First-principles data

Calculations on titanium palladium germanide (TiPdGe) (space group P$\bar{6}$2m) (after r2SCAN structural relaxation) with r2SCAN yield a product ρλ of resistivity and mean free path (constant mean free path, along a) of 65.1 ×10⁻¹⁶ Ω m², a product ρλ of resistivity and mean free path (constant mean free path, along c) of 41.3 ×10⁻¹⁶ Ω m² and a product ρλ of resistivity and mean free path (constant mean free path, from the conductivity's mean over directions) of 54.6 ×10⁻¹⁶ Ω m².

Calculations on atomic F adsorbed on AlN(0001), with OH on three in four of the top Al atoms and H$_{2}$O on the rest (adsorbate density 1.00 nm^-2) with rev-vdW-DF2//r2SCAN+rVV10 (remark: not checked against measurements; the slab has an unscreened polarization field; the surface is metastable, as it has a lower form; a bond of the surface opens) yield an adsorption energy (negative if bound) of -2.21 eV and an adsorption energy (against half a free F2 molecule) of -1.03 eV.

With RPBE//rev-vdW-DF2, we obtain for CH2C(O)CHCO adsorbed on Ru(0001) (remark: the same calculation in rev-vdW-DF2 missed its lab check) a formation energy (against CH4(g), H2O(g) and H2(g)) of 5.71 eV.

With r2SCAN+rVV10, we obtain for a tetragonal BaTiO$_{3}$(001) film (space group P4mm) between two short-circuited MoO$_{2}$-terminated SrMoO$_{3}$(001) electrodes (monodomain ferroelectric of 17 cation planes with BaO terminations, cubic-perovskite-type SrMoO$_{3}$ epitaxially strained to it, atomically sharp interfaces) (remark: the same calculation in HSE06 missed its lab check; carriers spilled into the film in r2SCAN+rVV10, so barriers and fields reflect a pinned band edge, not the interface) an electron barrier (interface that the polarization points away from) of 0.23 eV, an electron barrier (interface that the polarization points toward) of -0.33 eV, a hole barrier (interface that the polarization points away from) of 1.98 eV and a hole barrier (interface that the polarization points toward) of 2.54 eV.

Calculations on the aqueous cleavage of the Ge-O bond of GeCl2(OH)-OGeH3 (a cluster model of GeO2) by water (3 further explicit waters, in pure water, associative path) with LC-ωPBE-D3(BJ)/SMD//B3LYP-D4 (remark: this method missed its lab check) yield a Gibbs energy barrier at 25 °C (largest rise from the reactants or any minimum reached first) of 33.6 kJ/mol and a log10 of the Eyring rate per bond in s⁻¹ (25 °C, in pure water) of 6.9.

Calculations on the gas-phase dissociative ionization e⁻ + RuOCl2 → RuOCl + Cl⁺ + 2 e⁻ with r2SCAN-D4//ωB97X-D3(BJ) (remark: not checked against measurements; a ground state's spin is unsure) yield a thermochemical threshold energy at 0 K of 16.65 eV.

With RPBE//rev-vdW-DF2, we obtain for scission of surface-bound CCCHCHCC into surface-bound CCHCHCC and a carbon adatom on Mo(110) an activation barrier from the adsorbed reactant of 1.23 eV.

With B2GP-PLYP-D3(BJ)//ωB97X-D3(BJ), we obtain for gaseous HfF(NMe2)3 (name: tris(dimethylamido)fluorohafnium) (remark: not checked against measurements) a vertical ionization energy of 8.08 eV and an adiabatic ionization energy of 7.27 eV.

Calculations on the transition state of the gas-phase silylation ScCp3 + SiH4 → Sc(SiH3)Cp2 + CpH (singlet path) with ωB97X-D3(BJ) yield a magnitude of the imaginary frequency of 1149 cm-1, a Sc-H distance (additional bond between the two reactants) of 1.96 Å, a Sc-H Mayer bond order (additional bond between the two reactants) of 0.19 and a total Hirshfeld charge on the first reactant's atoms of 0.12 e.

With LAK on r2SCAN geometries, we obtain for an O atom (bonded to 2 In and 1 Ga; 3.21 Å from the defect) at interstitial H (charge +1; as a hydroxyl; nearest metals In at 2.6 Å, In at 2.6 Å, In at 2.7 Å, Ga at 2.8 Å and Ga at 2.8 Å) in amorphous InGaZnO4 of low density (5.53 g/cm³) (remark: such values missed their lab check; a learned potential made the glass; includes a lasting rearrangement of the glass) a quadrupole coupling C_Q of ¹⁷O of 4.52 MHz.

Calculations on a Li substitutional on Ga in hexagonal GaN (charge +1, spin 3/2, about Cs symmetry, nucleus: Ga with 4 N at 1.92 to 1.95 Å, 1.95 Å from the atom with the most spin, mean of 4 alike) with PBEsol on HSE06 geometries (remark: a lower, rearranged state exists; the ground state is unsure; the isotropic part lacks core polarization) yield an isotropic ⁶⁹Ga hyperfine coupling a of -25.1 MHz and an axial ⁶⁹Ga hyperfine coupling b (A∥ = a + 2b) of 0.64 MHz.

With HSE06, we obtain for near-interfacial V_O defect with one S atom added, a-Al$_{2}$O$_{3}$ on a-InGaZnO$_{4}$ (0.6 Å deep in a-Al$_{2}$O$_{3}$, measured from interface 1) (remark: one site in one model; a metastable level; includes a wider rearrangement of the stack; this method missed its lab check) a transition level above valence band of amorphous InGaZnO4 (+2/+1) of 2.61 eV and a transition level above valence band of amorphous InGaZnO4 (+1/0) of 1.57 eV.

Calculations on the rutile polymorph of TiO$_{2}$ (coherent (001) epilayer on RhO$_{2}$ substrate, SG P42/mnm) with HSE06 on r2SCAN+rVV10 geometries (remark: not checked against measurements) yield a calculated band gap of 3.47 eV.

Calculations on an O atom (of a hydroxyl; neighbours Zn at 1.89 Å (which has 4 O), Zn at 1.93 Å (4 O); H at 0.977 Å; 0.98 Å from the defect) at interstitial H (charge +1; as a hydroxyl; nearest metals Zn at 2.4 Å, Zn at 2.5 Å, Zn at 2.6 Å, In at 2.8 Å and In at 3.6 Å) in amorphous In-Ga-Zn oxide (In:Ga:Zn = 4:2:3) with r2SCAN (remark: not checked against measurements; a learned potential made the glass; includes a lasting rearrangement of the glass; without the cell's charged background, about 0.2 eV higher per unit of positive charge; with the core hole its sign may differ) yield an initial-state O 1s binding-energy shift (relative to its element's mean in the defect-free film) of 0.21 eV and an initial-state O 1s binding-energy shift (relative to the same atom without the defect) of 0.53 eV.

With RPBE//rev-vdW-DF2, we obtain for the (001) facet of titanium silicide (TiSi$_{2}$) (space group Fddd) (axes: 4.8 × 8.3 × 8.5 Å) (remark: not checked against measurements) a surface energy of 1.72 J/m².

With r2SCAN+rVV10, we obtain for the reaction HfI4 → HfI3* + I* on amorphous TiO$_{2}$ surface with an OH density of 4.1 nm⁻² (1.46 nm² periodic slab model) (remark: one patch of a glass that a learned potential made; other bonds change too) a length of the new Hf-O bond in the product of 2.05 Å and a length of the new I-Ti bond in the product of 2.66 Å.